Simulation summary

Formula	Space group	System	Theory	Remark	Vibrational frequency below which modes carry 50% of the phonon heat flux [THz]	Phonon mean free path (MFP) at which cumulative κ reaches 50% of the total [nm]
diamond cubic Si	Fd-3m	interstitial Cu, charge +1, no free-carrier scattering, 1e20 defects/cm³, 300 K, relaxation-time approximation	HSE06 (partly with r2SCAN force constants) + T-matrix and Boltzmann transport	the same calculation in r2SCAN missed its lab check on dopants that give free carriers	2.7	340